Computed values

formula, space group, functional, result
Nb₃S₄Ti₂, C2/m, GGA-PBEsol, modulus of elasticity in shear 78 GPa; elastic modulus (E) 193 GPa
K₂O₉Os₂, P2₁, HSE, theoretical energy band gap 2.71 eV